Computed values

Ga5N2P2As (Imm2)
functional: MACE-MPA-0 (machine-learned potential)
lowest optical phonon at the zone centre (negative if imaginary): 61.51 cm⁻¹

HgHfCl6 (R-3), +1.5% uniaxial strain along [0001]
functional: PBEsol
volume: 25.1 Å³ per atom

In7N2P4As (R3m)
functional: r²SCAN
remark: without LO-TO splitting
highest zone-center phonon: 516 cm⁻¹

KCd2AlS4 (I-42m)
functional: r²SCAN
lowest optical phonon at the zone centre (negative if imaginary): 56.62 cm⁻¹
mean electronic relative permittivity: 4.881
long-wavelength refractive index (mean over directions): 2.209

RhNiMgIn (Pmmm)
functional: r2SCAN+rVV10
remark: doubtful: the cell and its end members may not have kept one structure
energy of mixing from RhNiMg2 and RhNiIn2 in the P4/mmm structure: -83.83 meV/atom

BaLiCu2 (R3m)
functional: PBEsol
bulk modulus: 34 GPa

Zn2TiSnO6 (R3)
functional: GW (G0W0 from PBEsol)
computed smallest direct gap: 4.473 eV

dititanium nitride (Ti2N) (Pmmn)
functional: PBEsol
lowest optical phonon at the zone centre (negative if imaginary): 154.5 cm⁻¹

Sr2AuAs (Fm-3m)
functional: HSE06
computed smallest direct gap: 1.089 eV

β-zirconium molybdate, -1% uniaxial strain along [100]
functional: r²SCAN
energy relative to the unstrained cell: 0.388 meV/atom
uniaxial stress, positive in tension: -0.931 GPa

ZrNi2Cu3 (P6/mmm)
functional: r²SCAN
density of states within about 0.2 eV of the Fermi level: 0.507 states/eV per atom

YScSbAsO8 (I-4m2)
functional: PBEsol
elastic constant C44: 61.12 GPa
highest zone-centre vibration of the computed cell: 871.0 cm⁻¹
energy of mixing from YScAs2O8 and YScSb2O8 in the I-4m2 structure: -7.672 meV/atom
Poisson's ratio (Hill average): 0.328
longitudinal speed of sound in a polycrystal: 6.715 km/s
transverse speed of sound in a polycrystal: 3.399 km/s